Q: What does r2SCAN meta-GGA give for Na2Ti3Cl8 (sodium titanium chloride) (R3m, no. 160)?
A: The density is 2.76 g/cm³, the energy above competing phases is 43 meV/atom and the cohesive energy is 3.90 eV/atom.

Task: estimate the r2SCAN meta-GGA result for ZrTaN3 (zirconium tantalum nitride) (P63mc, no. 186).
Answer: formation energy -1.39 eV/atom